First-principles data

Hg3Se2Te (Cc), (010) surface, 20.0 Å film by DFT-LDA => work function Φ 5.29 eV
Y5SiSe5(100) slab (No. 12), film thickness 6.1 Å by DFT (PBEsol) => work function Φ 3.59 eV
PtSrBaSi, (11-20) slab, slab thickness of about 11 Å, indexed in the ordered cell, Ba atoms nearest the surface replaced with Ca by r2SCAN meta-GGA => density of electronic states g(E) within roughly 0.2 eV on either side of the Fermi level 0.746 states/eV per atom
CdNa4As2 (No. 166), substitutional Sn impurity at the As site, substitution level 1/14 by Hartree-Fock => total spin moment per cell 1 μ_B, highest spin magnetic moment among all atomic sites 0.346 μ_B
YMg4Ca5 (No. 123) by r²SCAN+D3(BJ)-ATM => density of electronic states g(E) within roughly 0.4 eV on either side of the Fermi level 1.009 states/eV per atom
L13 CuPt3, neutral Pt-site vacancy (next to 4 Cu and 8 Pt), 32 atoms per supercell by r2SCAN meta-GGA => average displacement of first-nearest-neighbor atoms away from the defect site -0.049 Å, largest displacement of a host atom 0.079 Å
Ni2As (No. 225) by HISS => density of electronic states g(E) within roughly 0.4 eV on either side of the Fermi level 0.540 states/eV per atom
NiIr2(110) slab (No. 139), film thickness 9.5 Å by vdW-DF-cx => work function Φ 5.27 eV